Simulation summary

GFN1-xTB (tight binding) predicts that ordered Ge0.75Si0.25 (P-3m1) (+1.6% uniaxial strain along [0001], other dimensions held) has an E_strain of 2.486 meV atom⁻¹ and an applied uniaxial stress (σ > 0 for tension) of 2.062 GPa. PBE+D3(BJ) gives Ga4TeSeS2 (P3m1) (-3% biaxial strain in the (0001) plane) an E_strain of 16.93 meV atom⁻¹ and a mean biaxial stress (tension positive) of -3.798 GPa. PBEsol gives Al2Ga2GeO8 (C2/m) (-1% uniaxial strain along [001]) an E_strain of 0.866 meV atom⁻¹ and an applied uniaxial stress (σ > 0 for tension) of -2.579 GPa. rigid-ion Morse (force field) gives cubic SrTiO3 (Pm-3m) (-1% biaxial strain in the (001) plane) an E_strain of 1.998 meV atom⁻¹ and a mean biaxial stress (tension positive) of -2.695 GPa. SevenNet-l3i5 (machine-learned potential) gives rock salt zinc oxide (Fm-3m) (-2% biaxial strain in the (110) plane) an E_strain of 6.928 meV atom⁻¹ and a mean biaxial stress (tension positive) of -5.458 GPa. PET-OMat-S (machine-learned potential) gives ZrCe3O8 (C2/m) (+1.5% biaxial strain in the (100) plane) an E_strain of 3.738 meV atom⁻¹ and a mean biaxial stress (tension positive) of 3.030 GPa. PBEsol gives a sheet of WTe2 (tungsten ditelluride) (-3% uniaxial strain along a shortest lattice vector) an E_strain of 10.74 meV atom⁻¹ and a uniaxial stress (tension positive) of -3.358 N/m. PBE gives NbTaLi2O6 (Amm2) (+4.5% biaxial strain in the (100) plane) an E_strain of 16.41 meV atom⁻¹ and a mean biaxial stress (tension positive) of 4.008 GPa. PBE+D3(BJ) predicts that chalcopyrite cadmium silicon arsenide (+4.5% biaxial strain in the (001) plane) has an E_strain of 21.14 meV atom⁻¹ and a mean biaxial stress (tension positive) of 2.949 GPa. CHGNet 0.3.0 (machine-learned potential) predicts that NiPdPtRu3 (Pmm2) (-1% biaxial strain in the (001) plane) has an E_strain of 2.422 meV atom⁻¹ and a mean biaxial stress (tension positive) of -2.686 GPa. PBE gives cubic K2PtBr6 (Fm-3m) (+3.6% shear strain between [110] and [001]) an E_strain of 0.859 meV atom⁻¹ and a shearing stress (τ) of 0.233 GPa. MACE-MPA-0 (machine-learned potential) predicts that LiAlH4 (lithium aluminum hydride) (P-43m) (+1.5% biaxial strain in the (110) plane) has an E_strain of 0.473 meV atom⁻¹ and a mean biaxial stress (tension positive) of 0.458 GPa. PET-OMAD-S (machine-learned potential) gives Ga4CaBaO8 (Imm2) (+2% biaxial strain in the (001) plane) an E_strain of 5.079 meV atom⁻¹ and a mean biaxial stress (tension positive) of 2.812 GPa. PBEsol+D3 gives ordered InAs0.75Sb0.25 (Amm2) (-1.5% biaxial strain in the (001) plane) an E_strain of 2.928 meV atom⁻¹ and a mean biaxial stress (tension positive) of -1.071 GPa. rigid-ion Morse (force field) predicts that TiZrSrBaO6 (Pmmm) (-2.4% uniaxial strain along [010], other dimensions held) has an E_strain of 7.834 meV atom⁻¹ and an applied uniaxial stress (σ > 0 for tension) of -7.973 GPa. GFN1-xTB (tight binding) gives rutile titanium dioxide (P42/mnm) (+1.5% biaxial strain in the (001) plane, other dimensions held) an E_strain of 3.637 meV atom⁻¹ and a mean biaxial stress (tension positive) of 4.006 GPa.